Simulation summary

At the DD-RSH-CAM level, Ge-site Li in rutile GeO2 shows a shortest Li–O separation, defect charge -2 of 1.92 Å, an off-center distance of the Li dopant, charge state -2 of 0.09 Å, a shortest Li–O separation, defect charge -3 of 1.99 Å and an off-center distance of the Li dopant, charge state -3 of 0.01 Å.